DFT results

r²SCAN+rVV10 run on a free-standing (010) film of 8 cation layers cut from polar orthorhombic (Pca21) ZrO2, polar axis c, bare (remark: not checked against measurements) finished: ⟨q_Bader⟩ of cations in cation layer 1 (surface layer = 1, average of both faces) = 2.58 e, ⟨q_Bader⟩ of cations in cation layer 2 (surface layer = 1, average of both faces) = 2.67 e, ⟨q_Bader⟩ of cations in cation layer 3 (surface layer = 1, average of both faces) = 2.68 e, ⟨q_Bader⟩ of cations in cation layer 4 (surface layer = 1, average of both faces) = 2.68 e
r2SCAN run on amorphous In-Ga-Zn oxide (In:Ga:Zn = 1:1:2), Zn atom (neighbours O at 1.95, 2.00 and 2.03 Å; H at 1.69 Å; nearest metal In at 2.85 Å; 1.69 Å from the defect) at interstitial H (charge -1; as H on metal; nearest metals Zn at 1.7 Å, In at 1.9 Å, Ga at 2.9 Å, Zn at 3.4 Å and Zn at 3.5 Å) (remark: not checked against measurements; a learned potential made the glass; usually not the lowest form at this charge; without the cell's charged background, about 0.2 eV higher per unit of positive charge; with the core hole its sign may differ) finished: Zn 1s binding energy shift in the initial-state approximation, relative to the Zn mean in the pristine film = 0.71 eV, Zn 1s binding energy shift in the initial-state approximation, relative to the same atom without the defect = 0.54 eV
transition-state theory on RPBE//r²SCAN+rVV10 run on Cl-covered Si0.5Ge0.5(001)-2×1, strained to the lattice of Si (−2.0%), reaction H(g) + Cl* → HCl(g) (abstraction by a radical) at a surface Si atom, 2.36 nm² cell (remark: r2SCAN+rVV10 missed its lab check on barriers; one random arrangement of the alloy) finished: base-10 logarithm of the per-site rate (s⁻¹, per free site) of barrier crossing from the gas at 1 Torr and 400 °C = 4.0, base-10 logarithm of the per-site rate (s⁻¹, per free site) of barrier crossing from the gas at 1 Torr and 600 °C = 4.5, base-10 logarithm of the per-site rate (s⁻¹, per free site) of barrier crossing from the gas at 1 Torr and 800 °C = 4.8, base-10 logarithm of the per-site rate (s⁻¹, per free site) of barrier crossing from the gas at 1 Torr and 1000 °C = 5.0
r²SCAN+rVV10 run on pristine W(110) surface, reaction WF5* → WF4* + F* (further dissociation; following WF6 → WF5* + F*; the grafted W is bonded to four W of the surface), 1.13 nm² cell finished: d(W–F) at the TS (bond cleaved) = 2.00 Å, lower limit of the transition-state imaginary frequency = 112 cm^-1